Simulation summary

vdW-DF2 run on Zr5CrN6 (space group C2/m) (remark: not the ground state) finished: theoretical band gap E_g = 0.00 eV